Computed values

When Ir2TaZr in P4/mmm is calculated with PET-OMAD-S (machine-learned potential) (remark: without LO-TO splitting), the top zone-centre optical mode is 196 cm⁻¹.